Simulation summary

TiN(111) surface with 1 ML of NH at the lattice positions of the next N layer, reaction N-H* + MoOCl4 → N-MoCl4(OH)*, 10 Pa gas pressure, 0.93 nm² cell | transition-state theory on rev-vdW-DF2//r2SCAN+rVV10 (remark: this method missed its lab check on sticking probabilities; crowded by its periodic images; the adsorbed molecule is an ion; the product can fall back, so it assumes a further step that takes 1 s) | log₁₀ of the net reaction rate per surface site (s⁻¹) at 150 °C, side reactions ignored -17.9 | log₁₀ of the net reaction rate per surface site (s⁻¹) at 250 °C, side reactions ignored -14.6 | log₁₀ of the net reaction rate per surface site (s⁻¹) at 350 °C, side reactions ignored -12.3 | log₁₀ of the net reaction rate per surface site (s⁻¹) at 450 °C, side reactions ignored -10.7
amorphous HfO2 with 6.7 OH per nm², reaction [C6H5FN]* + HfCl4 → Cl* + [C6H5FN]HfCl3 at a full inhibitor layer of FC6H4NH2 (bound by FC6H4NH2 + OH* → C6H5NF* + H2O; 3.3 per nm²), 1.19 nm² cell, gas at 10 Pa | transition-state theory on r2SCAN+rVV10 (remark: not checked against measurements; from a constrained structure, not a true saddle; one patch of a glass that a learned potential made; the constraint may raise the top; with estimated vibrations) | log10(ν / s⁻¹) of the reaction out of the adsorbed state at 250 °C 13.1 | decadic logarithm of the rate coefficient in s⁻¹ for reaction out of the adsorbed state at 250 °C 6.8
clean (111) surface of copper, reaction Cu(hfac)2 → Cu(hfac)* + hfac* (Cu(hfac)2 = bis(hexafluoroacetylacetonato)copper) at a full inhibitor layer of butanethiol (bound by BuSH → C4H9S* + ½ H2; 6.1 per nm²), 1.48 nm² of surface per supercell | r2SCAN+rVV10 (remark: not checked against measurements; a surface atom is drawn up, over an unknown barrier; from a constrained structure, not a true saddle) | transition-state level, with the zero of energy at the separated reactants 1.53 eV | energy barrier with respect to the adsorbed state 2.58 eV | ΔETS = ETS(with inhibitor) − ETS(without inhibitor), best site on each surface 3.39 eV
α-cristobalite SiO2(101) with 4.9 OCH3 per nm², MoCl5 adsorbed, 1.63 nm² cell, gas at 10 Pa | transition-state theory on r2SCAN+rVV10 (remark: not checked against measurements) | common logarithm of the fraction of sites occupied by the intact molecule at equilibrium at 250 °C, disregarding reactions -6.7
clean (110) surface of tungsten, reaction [C5H14NSi]* + Al(iBu)3 → iBu* + [C5H14NSi]Al(iBu)2* (Al(iBu)3 = triisobutylaluminium) at a full inhibitor layer of (dimethylamino)trimethylsilane (bound by SiMe3(NMe2) → SiC5H14N* + ½ H2; 2.0 per nm²), 10 Pa gas pressure, 1.48 nm² cell | transition-state theory on rev-vdW-DF2//r2SCAN+rVV10 (remark: not checked against measurements; with estimated vibrations) | decadic logarithm of the rate coefficient in s⁻¹ for reaction out of the adsorbed state at 250 °C -13.5